Calculated properties

Interstitial He at the 1/2⟨110⟩ edge dislocation in Al in Fm-3m (Burgers vector 1/2⟨110⟩, line along ⟨112⟩, glide plane (111), one defect per 9.8 Å of line) was studied in GGA-PBEsol (remark: the same calculation in r2SCAN missed its lab check), where its binding energy to the dislocation (positive = attractive) equals 1.05 eV.